According to SCAN+rVV10, orthorhombic CoZn in Pmmn (on the lattice of PdZn) has an electronic DOS in a window of about ±0.2 eV centered on the Fermi energy of 0.545 states/eV per atom, a mean carrier speed at the Fermi energy of 4.348 10⁵ m/s, a near-EF spin polarization of -39.06 % and a maximum local spin moment of 1.646 μ_B.

According to BEEF-vdW, tetragonal Co3Pt in I4/mmm has an electronic DOS in a window of about ±0.2 eV centered on the Fermi energy of 1.090 states/eV per atom, a near-EF spin polarization of -76.55 % and a maximum local spin moment of 1.765 μ_B.

At the r2SCAN+SOC level, rhombohedral V2S3 (divanadium trisulfide) in R-3c (remark: doubtful: the average over energy may be far from the value at the Fermi level itself, and can even change the other way) shows an electronic DOS in a window of about ±0.2 eV centered on the Fermi energy of 0.614 states/eV per atom.

According to HSE06, cubic Fe2MnPd in Fm-3m has an electronic DOS in a window of about ±0.2 eV centered on the Fermi energy of 0.451 states/eV per atom, a near-EF spin polarization of -50.10 % and a maximum local spin moment of 3.803 μ_B.

According to WC, rhombohedral Sc4PdPt2Ga in R-3m has an electronic DOS in a window of about ±0.2 eV centered on the Fermi energy of 0.606 states/eV per atom.

At the PBEsol level, orthorhombic W2B3 in Imm2 (+0.5% biaxial strain in the (100) plane) shows an electronic DOS in a window of about ±0.2 eV centered on the Fermi energy of 0.262 states/eV per atom, a ΔE vs. the undeformed cell of 0.991 meV/atom and a mean in-plane stress (negative in compression) of 3.409 GPa.

At the r2SCAN level, tetragonal TaRhCo2 in P4/mmm (-3% biaxial strain in the (100) plane, other dimensions held) shows an electronic DOS in a window of about ±0.2 eV centered on the Fermi energy of 0.634 states/eV per atom, a mean carrier speed at the Fermi energy of 3.682 10⁵ m/s, a ΔE vs. the undeformed cell of 48.27 meV/atom and a mean in-plane stress (negative in compression) of -21.54 GPa.

According to HSE06, hexagonal CeZnMg in P6_3/mmc has an electronic DOS in a window of about ±0.2 eV centered on the Fermi energy of 0.439 states/eV per atom, a near-EF spin polarization of 17.89 % and a maximum local spin moment of 1.181 μ_B.

At the HSE12s+SOC level, orthorhombic PdNiPtSi2 in Pmc2_1 (+2.4% biaxial strain in the (100) plane) shows an electronic DOS in a window of about ±0.2 eV centered on the Fermi energy of 0.150 states/eV per atom.

According to PBEsol, trigonal SrLaZn2Si2 in P-3m1 (+2.25% biaxial strain in the (0001) plane, other dimensions held) has an electronic DOS in a window of about ±0.2 eV centered on the Fermi energy of 0.424 states/eV per atom, a ΔE vs. the undeformed cell of 12.09 meV/atom and a mean in-plane stress (negative in compression) of 3.784 GPa.

According to rMS-RPBEl, tetragonal ZrNiGe4 in P4/mmm (+1% biaxial strain in the (001) plane) has an electronic DOS in a window of about ±0.2 eV centered on the Fermi energy of 0.442 states/eV per atom.

According to r2SCAN, tetragonal Sn2PbBi2 in I4/mmm (on the lattice of Sn2HgBi2) (remark: doubtful) has an electronic DOS in a window of about ±0.2 eV centered on the Fermi energy of 0.596 states/eV per atom.